Calculated properties

α-silver aluminium oxide, -0.8% uniaxial strain parallel to [1-100] / DFT-LDA / strain energy per atom: 0.628 meV per atom / applied uniaxial stress (σ > 0 for tension): -2.379 GPa
zircon gadolinium orthovanadate, +1% uniaxial strain parallel to [110] / MACE-MPA-0 (machine-learned potential) / strain energy per atom: 0.225 meV per atom / applied uniaxial stress (σ > 0 for tension): 0.509 GPa
Cu2ZnSiS4 (CZSiS) in Pc, ε_biax = -4.5% in the (001) plane / r2SCAN meta-GGA / strain energy per atom: 36.66 meV per atom / half-trace of the in-plane stress tensor (compression negative): -7.030 GPa
ZrTiIr4Cu2 in P4/mmm, ε_biax = -2% in the (100) plane / MACE-MPA-0 (machine-learned potential) / strain energy per atom: 14.30 meV per atom / half-trace of the in-plane stress tensor (compression negative): -8.124 GPa
Sc2Ti2Ir3 in R-3m, +1.5% uniaxial strain parallel to [1-100] / PET-MAD-S 1.6 (machine-learned potential) / strain energy per atom: 2.078 meV per atom / applied uniaxial stress (σ > 0 for tension): 2.390 GPa
tetragonal tungstia in P4/nmm, applied [001]–[100] shear of +0.75% / GGA-PBEsol / strain energy per atom: 0.146 meV per atom / stress in shear: 0.450 GPa
Cs2HfBr5I in I4mm, ε_biax = -1% in the (110) plane / MACE-MPA-0+D3(BJ) (machine-learned potential) / strain energy per atom: 0.601 meV per atom / half-trace of the in-plane stress tensor (compression negative): -0.261 GPa
TlVF8 in Amm2, -1% uniaxial strain parallel to [001] / GGA-PBEsol / strain energy per atom: 0.165 meV per atom / applied uniaxial stress (σ > 0 for tension): -0.240 GPa
LuF3 in Pm-3m, +2.4% uniaxial strain along [001] / GGA-PBEsol / strain energy per atom: 6.512 meV per atom / applied uniaxial stress (σ > 0 for tension): 4.822 GPa
Fe2PtAu3Ir2 in Pmmm, -0.8% biaxial strain in the (010) plane / MACE-MPA-0 (machine-learned potential) / strain energy per atom: 1.341 meV per atom / half-trace of the in-plane stress tensor (compression negative): -1.789 GPa
eta-AuSn4 in Ccce, applied [100]–[010] shear of +6.75% / r2SCAN meta-GGA (remark: doubtful) / strain energy per atom: 3.829 meV per atom
PtCu in C2, -1.2% biaxial strain in the (100) plane / GGA-PBEsol / strain energy per atom: 5.084 meV per atom / half-trace of the in-plane stress tensor (compression negative): -5.009 GPa
Pt7Ni in Fm-3m, -2% uniaxial strain along [111] / HSEsol (remark: doubtful: the cells may be in different spin or electronic states, so their differences needn't come from the stated change) / strain energy per atom: -61.86 meV per atom / applied uniaxial stress (σ > 0 for tension): -7.026 GPa
Ni5In2 in Cccm, biaxially strained by +3% in the (001) plane, cell otherwise fixed / r2SCAN meta-GGA (remark: doubtful) / strain energy per atom: 24.84 meV per atom
pyrite-type plumbic oxide, +3% uniaxial strain parallel to [111] / DFT-LDA / strain energy per atom: 6.393 meV per atom / applied uniaxial stress (σ > 0 for tension): 5.682 GPa
Te (tellurium) in P3121, applied [11-20]–[1-100] shear of +5.4% / PBEsol+D3 / strain energy per atom: 8.880 meV per atom / stress in shear: 1.579 GPa
Cs6TeSO8F2 in F-43m, -3% biaxial strain in the (111) plane / PET-OMAD-S (machine-learned potential) / strain energy per atom: 5.823 meV per atom / half-trace of the in-plane stress tensor (compression negative): -1.368 GPa
In3GaAs4 in Amm2, +4.5% biaxial strain in the (001) plane / GGA-PBEsol / strain energy per atom: 31.19 meV per atom / half-trace of the in-plane stress tensor (compression negative): 3.793 GPa
Ir3AgCu4 in Cm, ε_biax = -1% in the (001) plane / PET-OMAD-S (machine-learned potential) / strain energy per atom: 2.934 meV per atom / half-trace of the in-plane stress tensor (compression negative): -3.671 GPa
Hg3Bi2S2Cl8 in C2/m, +1.6% biaxial strain in the (100) plane, other dimensions held / rev-vdW-DF2 / strain energy per atom: 2.078 meV per atom / half-trace of the in-plane stress tensor (compression negative): 0.960 GPa
NpNi2 in R-3m, +1.5% uniaxial strain parallel to [0001] / PET-OMat-S (machine-learned potential) / strain energy per atom: 4.531 meV per atom / applied uniaxial stress (σ > 0 for tension): 0.858 GPa
In6P3AsSb2 in P3m1, +1% uniaxial strain parallel to [0001] / OFR2 / strain energy per atom: 1.228 meV per atom / applied uniaxial stress (σ > 0 for tension): 0.896 GPa
chalcopyrite silver aluminium diselenide in I-42d, ε_biax = +1% in the (001) plane / GGA-PBEsol / strain energy per atom: 0.799 meV per atom / half-trace of the in-plane stress tensor (compression negative): 0.537 GPa
CoNiSi4 in Pmmn, -1.5% biaxial strain in the (100) plane / MACE-MPA-0 (machine-learned potential) / strain energy per atom: 6.074 meV per atom / half-trace of the in-plane stress tensor (compression negative): -5.076 GPa
GeSi2 in P-3m1, -2.4% biaxial strain in the (0001) plane / SevenNet-0 (machine-learned potential) / strain energy per atom: 11.70 meV per atom / half-trace of the in-plane stress tensor (compression negative): -3.724 GPa
beta-molybdenum monoboride, +1.6% strain along the [010] axis, no transverse cell relaxation / HSE06 hybrid DFT / strain energy per atom: 4.498 meV per atom / applied uniaxial stress (σ > 0 for tension): 8.844 GPa
CuGaTeS in Cc, ε_biax = -2% in the (001) plane / r2SCAN meta-GGA / strain energy per atom: 5.033 meV per atom / half-trace of the in-plane stress tensor (compression negative): -1.777 GPa
Mg3TiRh4 in P4/mmm, +1.2% uniaxial strain along [001] / r2SCAN meta-GGA (remark: doubtful) / strain energy per atom: 0.658 meV per atom
cubic Ti3Sb, ε_biax = -1.6% in the (001) plane / PET-OMat-S (machine-learned potential) / strain energy per atom: 5.141 meV per atom / half-trace of the in-plane stress tensor (compression negative): -3.029 GPa
PbGeSeO6 in P312, -1.5% uniaxial strain parallel to [0001] / r2SCAN meta-GGA / strain energy per atom: 1.305 meV per atom / applied uniaxial stress (σ > 0 for tension): -1.923 GPa
CsRbAg6Te4 in C2/m, -1.6% uniaxial strain along [001] / r2SCAN meta-GGA / strain energy per atom: 0.414 meV per atom / applied uniaxial stress (σ > 0 for tension): -0.213 GPa
Bi2O2Se (bismuth oxyselenide) in I4/mmm, applied [001]–[100] shear of +2.25% / LAK / strain energy per atom: -0.136 meV per atom / stress in shear: -0.065 GPa